compound & system & theory & remark & result \\
\hline
N on Si's site near the interface of SiO2 on Si(001) (model 3) & at a depth of 7.3 Å in the Si from interface 1 & HSE06 & one site in one model; this method missed its lab check & +1/0 trap level above the silicon valence band edge 0.33 eV; 0/-1 trap level above the silicon valence band edge 0.86 eV \\
B on Si's site with added H near the interface of Si4O5N2 on Si(001) & 7.7 Å into the Si from interface 1 & r2SCAN & one site in one model; one charge is only metastable; the passivant doesn't stay bonded at the defect; the same calculation in HSE06 missed its lab check & -1/-2 trap level above the silicon valence band edge 1.23 eV \\
near-interface V_O–H complex for HfO2/SiO2 on Si(001) in model 2 & located 1.0 Å into the amorphous SiO2 film from interface 1, the upper (001) silicon surface & HISS & one site in one model; one charge is only metastable; the same calculation in HSE06 missed its lab check & 0/-1 trap level above the silicon valence band edge 1.64 eV \\